1. Bi1 In1 Na2 [Cmcm, orthorhombic]: SevenNet-0 (machine-learned potential) isotropic shear modulus μ (Hill approximation) 6.30 GPa, isotropic Young's modulus in the Voigt–Reuss–Hill (VRH) scheme 16.83 GPa, isotropic Poisson ratio (VRH) 0.335, polycrystalline longitudinal sound velocity 2.241 km s⁻¹, polycrystalline shear wave velocity 1.118 km s⁻¹, Debye temperature from elastic constants 119.6 K
2. Ag6 F8 Sr1 [R-3, rhombohedral]: DFT-HSE06 theoretical direct gap Eg,dir 2.465 eV